Calculated properties

Task: estimate the rev-vdW-DF2 result for gold(I) chloride (AuCl) (I41/amd, no. 141).
Answer: average volume per atom 25.1 Å^3/atom

Q: What does r2SCAN give for Na2ScIO6 (R-3, no. 148)?
A: The ρ is 4.47 g/cm^3, the energy relative to the most stable decomposition products is -47 meV atom⁻¹ and the atomization energy per atom is 4.26 eV per atom.